GGA-PBE predicts that Ta3Se4 in #12 has a formation energy of -0.64 eV/atom. GGA-PBE predicts that PtCoGeSi in Pmn21 has a formation energy of -0.45 eV/atom. MACE-MPA-0 (machine-learned potential) gives Zn3MgTe4 in #186 a formation energy of -0.59 eV/atom. GGA-PBEsol predicts that AgGeF6 in #2 has a formation energy of -1.91 eV/atom. GGA-PBE gives Hf2ZrSiO8 in I-4m2 (remark: doubtful: it includes the strain energy of another functional's geometry) a formation energy of -3.17 eV/atom. LDA gives LaScTa2O8 in Cm (remark: doubtful: it includes the strain energy of another functional's geometry) a formation energy of -3.52 eV/atom. GGA-PBE gives Sm3Fe6Ga2 in Im-3m a formation energy of -0.14 eV/atom. GGA-PBE gives NbTaAg2O6 in #148 (remark: doubtful: it includes the strain energy of another functional's geometry) a formation energy of -1.89 eV/atom. revPBE predicts that Co4ZrSc in #216 (remark: doubtful: it includes the strain energy of another functional's geometry) has a formation energy of -0.26 eV/atom. MACE-MPA-0+D3(BJ) (machine-learned potential) predicts that H2Sb2TiO6 in P-3m1 has a formation energy of -1.31 eV/atom. GGA-PBEsol gives HfLaNO2 in #51 a formation energy of -2.77 eV/atom. GGA-PBEsol predicts that Hg2SeTe in P3m1 has a formation energy of -0.14 eV/atom. GGA-PBE predicts that WNbS3Se in P3m1 (remark: doubtful: it includes the strain energy of another functional's geometry) has a formation energy of -0.87 eV/atom. GGA-PBE gives YLaO3 in #156 a formation energy of -3.42 eV/atom. GGA-PBE gives Ti3Nb3Al2C4 in P3m1 (remark: doubtful: it includes the strain energy of another functional's geometry) a formation energy of -0.73 eV/atom. Measurements on Si3N4 (β, P63) find a formation enthalpy of -827.8 kJ/mol. GGA-PBE predicts that willemite-II Si3N4 (remark: doubtful) has a formation energy of -1.00 eV/atom.